Calculated properties

Crystal  Symmetry  System  Theory  ΔEf of the defect at midgap under optimal growth conditions for its formation [eV]
K3P  P63/mmc  P vacancy  the study of a defect (r2SCAN+rVV10, against HSE06's band edges)  0.43